{"compound": "boundary diffusion of P along the commensurate (coincidence) Cu(111)/3C-SiC(111) interface, Si termination", "system": "13:9 surface unit cells, twist angle 13.9°, in-plane strain in SiC of -1.4% and -1.4%", "method": "DFT (PBEsol)", "remark": "the same calculation in r2SCAN missed its lab check; an idealized interface; may depend on the cell's width", "activation energy for migration of the P interstitial or interstitialcy along [-101] [eV]": 0.80, "activation energy for migration of the P interstitial or interstitialcy along [1-21] [eV]": 0.80}